Calculated properties

Q: What does PBEsol give for Na1 Nb1 O3 [R3m] (shear strain of +4.5% between the [1-100] and [11-20] directions)?
A: The average nearest-neighbor distance ⟨dNN⟩ is 2.009 Å, the minimum distance from Nb to its nearest neighbors is 1.863 Å and the longest center-to-vertex distance in the Nb coordination polyhedron is 2.145 Å.

Q: What does PBEsol give for As1 Au1 Br1 Sb1 [R3m] (cell parameters taken from AuSbAsI)?
A: The average nearest-neighbor distance ⟨dNN⟩ is 2.784 Å and the ⟨d⟩ from the Br site to its 13 NNs is 3.662 Å.

Task: estimate the PBEsol result for a freestanding sheet of Bi1 Sb3 Se3 Te3 (biaxial in-plane strain ε = +2.4%).
Answer: average nearest-neighbor distance ⟨dNN⟩ 2.905 Å, thickness d from the bottommost to the topmost atom 6.940 Å, minimum distance from Bi to its nearest neighbors 2.901 Å and longest center-to-vertex distance in the Bi coordination polyhedron 3.110 Å

Q: What does PBEsol give for Al1 Bi1 La1 O6 Sc1 [Pm] (cell parameters taken from LaScTiBiO6)?
A: The average nearest-neighbor distance ⟨dNN⟩ is 2.029 Å and the ⟨d⟩ from the Al site to its 5 NNs is 1.919 Å.

Q: What does PBEsol give for Ba1 Co1 O1 S1 [Cmcm] (uniaxial ε_[010] = +2.25%, ε⊥ = 0)?
A: The average nearest-neighbor distance ⟨dNN⟩ is 2.238 Å, the minimum distance from S to its nearest neighbors is 2.279 Å and the longest center-to-vertex distance in the S coordination polyhedron is 2.279 Å.

Q: What does PBE give for a freestanding sheet of Mo2 Re1 S8 W1 (biaxial in-plane strain ε = -2.4%)?
A: The average nearest-neighbor distance ⟨dNN⟩ is 2.391 Å, the thickness d from the bottommost to the topmost atom is 3.255 Å, the minimum distance from Mo to its nearest neighbors is 2.387 Å and the longest center-to-vertex distance in the Mo coordination polyhedron is 2.444 Å.

Q: What does PBEsol give for chalcopyrite CuGaSe2 [I-42d] (uniaxial ε_[110] = +1%, ε⊥ = 0)?
A: The average nearest-neighbor distance ⟨dNN⟩ is 2.400 Å, the minimum distance from Ga to its nearest neighbors is 2.438 Å and the longest center-to-vertex distance in the Ga coordination polyhedron is 2.444 Å.

Q: What does r2SCAN give for Au1 Bi8 Pd1 [C222] (-3% biaxial strain parallel to (100), zero out-of-plane strain)?
A: The average nearest-neighbor distance ⟨dNN⟩ is 2.909 Å, the minimum distance from Au to its nearest neighbors is 2.960 Å and the longest center-to-vertex distance in the Au coordination polyhedron is 3.027 Å.

Q: What does PBEsol give for rutile TaO2 [P42/mnm] (+0.75% shear strain between [001] and [100])?
A: The average nearest-neighbor distance ⟨dNN⟩ is 2.007 Å, the minimum distance from O to its nearest neighbors is 2.007 Å and the longest center-to-vertex distance in the O coordination polyhedron is 2.069 Å.

Task: estimate the r2SCAN result for ZnAl2O4 spinel [Fd-3m] (+2.4% biaxial strain parallel to (001), zero out-of-plane strain).
Answer: average nearest-neighbor distance ⟨dNN⟩ 1.932 Å, minimum distance from Zn to its nearest neighbors 1.988 Å and longest center-to-vertex distance in the Zn coordination polyhedron 1.988 Å

Q: What does PBE give for C2 Nb1 Ta1 [Cm] (uniaxial ε_[100] = -4.5%, ε⊥ = 0)?
A: The average nearest-neighbor distance ⟨dNN⟩ is 2.198 Å, the minimum distance from C to its nearest neighbors is 2.190 Å and the longest center-to-vertex distance in the C coordination polyhedron is 2.233 Å.

Q: What does PBE give for Na1 S2 Yb1 [R-3m] (cell parameters taken from NaYbSe2)?
A: The average nearest-neighbor distance ⟨dNN⟩ is 2.858 Å and the ⟨d⟩ from the S site to its 6 NNs is 2.942 Å.

Q: What does LDA give for a sheet of Ti4S4Te3Se (+2.4% biaxial strain in its plane)?
A: The average nearest-neighbor distance ⟨dNN⟩ is 2.481 Å, the thickness d from the bottommost to the topmost atom is 3.101 Å, the minimum distance from Se to its nearest neighbors is 2.547 Å and the longest center-to-vertex distance in the Se coordination polyhedron is 2.547 Å.

Task: estimate the PBEsol result for Au4 Cl3 N3 [C2] (uniaxial ε_[010] = +3%, ε⊥ = 0).
Answer: average nearest-neighbor distance ⟨dNN⟩ 2.126 Å, minimum distance from Cl to its nearest neighbors 2.369 Å and longest center-to-vertex distance in the Cl coordination polyhedron 2.507 Å

Task: estimate the PBE result for Na1 Nb1 S2 [P63/mmc] (+3% biaxial strain parallel to (10-10), zero out-of-plane strain).
Answer: average nearest-neighbor distance ⟨dNN⟩ 2.617 Å, minimum distance from S to its nearest neighbors 2.520 Å and longest center-to-vertex distance in the S coordination polyhedron 2.544 Å

Task: estimate the PBEsol result for La1 Mg1 [Pm-3m] (cell parameters taken from LaHg).
Answer: average nearest-neighbor distance ⟨dNN⟩ 3.327 Å and ⟨d⟩ from the Mg site to its 8 NNs 3.327 Å

Q: What does PBEsol give for a freestanding sheet of S1 Se3 Ti2?
A: The average nearest-neighbor distance ⟨dNN⟩ is 2.478 Å, the thickness d from the bottommost to the topmost atom is 3.162 Å, the unit-cell edge length a is 6.855 Å and the ⟨d⟩ from the Ti site to its 6 NNs is 2.501 Å.

Q: What does PBEsol give for As2 Au1 Mn1 Sr1 [I-4m2] (shear strain of +5.4% between the [001] and [100] directions)?
A: The average nearest-neighbor distance ⟨dNN⟩ is 2.693 Å, the minimum distance from Mn to its nearest neighbors is 2.543 Å and the longest center-to-vertex distance in the Mn coordination polyhedron is 2.620 Å.

Task: estimate the PBEsol result for La1 Pd5 [P6/mmm] (cell parameters taken from LaNi5).
Answer: average nearest-neighbor distance ⟨dNN⟩ 2.493 Å and average first-shell bond length around the Pd site 2.436 Å

Q: What does PBEsol give for Al2 Cu1 Ti3 [P2/m] (shear strain of +2.25% between the [001] and [010] directions)?
A: The average nearest-neighbor distance ⟨dNN⟩ is 2.713 Å, the minimum distance from Cu to its nearest neighbors is 2.706 Å and the longest center-to-vertex distance in the Cu coordination polyhedron is 2.859 Å.

Task: estimate the rev-vdW-DF2 result for Mo1 S2 Ta1 Te2 [P-6m2] (uniaxial ε_[0001] = +1.6%, ε⊥ = 0).
Answer: average nearest-neighbor distance ⟨dNN⟩ 2.630 Å, minimum distance from Te to its nearest neighbors 2.813 Å and longest center-to-vertex distance in the Te coordination polyhedron 2.813 Å

Q: What does PBEsol give for AgAu2N [P4/mmm] (+1% biaxial strain in the (001) plane, other dimensions held)?
A: The average nearest-neighbor distance ⟨dNN⟩ is 2.127 Å and the longest center-to-vertex distance in the N coordination polyhedron is 2.166 Å.

Task: estimate the PBE+D3(BJ) result for GeSbSe [Pnna] (+1.5% biaxial strain in the (001) plane, other dimensions held).
Answer: average nearest-neighbor distance ⟨dNN⟩ 2.502 Å, minimum distance from Se to its nearest neighbors 2.406 Å and longest center-to-vertex distance in the Se coordination polyhedron 2.415 Å

Task: estimate the PBEsol result for Ag3 Au3 Ga2 [P-6m2] (cell parameters taken from Au3Ag3Sn2).
Answer: average nearest-neighbor distance ⟨dNN⟩ 2.935 Å and ⟨d⟩ from the Ga site to its 12 NNs 2.959 Å

Q: What does PBE give for ZnWO4 [P2/c] (+1.5% shear strain between [100] and [010])?
A: The average nearest-neighbor distance ⟨dNN⟩ is 1.891 Å, the minimum distance from Zn to its nearest neighbors is 2.061 Å and the longest center-to-vertex distance in the Zn coordination polyhedron is 2.298 Å.

Task: estimate the PBEsol result for C1 N4 Ti2 W3 [P3m1] (-1.5% biaxial strain parallel to (0001), zero out-of-plane strain).
Answer: average nearest-neighbor distance ⟨dNN⟩ 2.122 Å, minimum distance from Ti to its nearest neighbors 2.097 Å and longest center-to-vertex distance in the Ti coordination polyhedron 2.177 Å

Q: What does LDA give for LaScN2 [P4/mmm] (on the lattice of LaLuN2)?
A: The average nearest-neighbor distance ⟨dNN⟩ is 2.485 Å and the ⟨d⟩ from the Sc site to its 6 NNs is 2.486 Å.

Task: estimate the PBE result for Hf3 Ni2 Si3 [Cmcm] (+2% biaxial strain parallel to (001), zero out-of-plane strain).
Answer: average nearest-neighbor distance ⟨dNN⟩ 2.493 Å, minimum distance from Si to its nearest neighbors 2.323 Å and longest center-to-vertex distance in the Si coordination polyhedron 2.988 Å

Q: What does PBEsol give for Hf3 O9 Pb2 Sn1 [P4/mmm] (cell parameters taken from Pb2SnTi3O9)?
A: The average nearest-neighbor distance ⟨dNN⟩ is 2.117 Å and the ⟨d⟩ from the Hf site to its 6 NNs is 1.957 Å.

Q: What does r2SCAN give for Ga1 Hg1 [Aem2] (cell parameters taken from InGa)?
A: The average nearest-neighbor distance ⟨dNN⟩ is 2.685 Å and the ⟨d⟩ from the Hg site to its 7 NNs is 3.007 Å.

Q: What does PBEsol give for TiGe2O6 [C2] (+3% uniaxial strain along [001], other dimensions held)?
A: The average nearest-neighbor distance ⟨dNN⟩ is 1.755 Å, the minimum distance from Ge to its nearest neighbors is 1.742 Å and the longest center-to-vertex distance in the Ge coordination polyhedron is 1.762 Å.

Task: estimate the r2SCAN result for Hf2 O6 Pb1 Sn1 [Amm2] (+2% biaxial strain parallel to (010), zero out-of-plane strain).
Answer: average nearest-neighbor distance ⟨dNN⟩ 2.084 Å, minimum distance from Sn to its nearest neighbors 2.155 Å and longest center-to-vertex distance in the Sn coordination polyhedron 2.155 Å